First-principles data

DD-r2SCANH gives tetragonal BaLi2Se2 (I4/mmm, tetragonal) a computed bandgap of 3.1 eV.
r²SCAN gives trigonal TaTi3Ge2 (P-3m1, trigonal) a mass density of 8.221 g/cm³, a mean distance to the closest neighbouring atom of 2.642 angstrom, a cell length a of 4.496 angstrom, a length of lattice vector c of 5.420 angstrom and a mean distance between the germanium site and the 11 closest atoms of 2.802 angstrom.
r²SCAN gives ZrTiB4 (P6/mmm) (2 + 2 superlattice) a cell volume per atom of 9 A^3/atom.
GGA-PBEsol predicts that orthorhombic ordered Mg0.5Cd0.25Zn0.25Te (Pmm2, orthorhombic) (sheared by +3.38% between the [010] and [100] axes) has a ΔE vs. the undeformed cell of 0.981 meV per atom and a σ_shear of 0.290 GPa.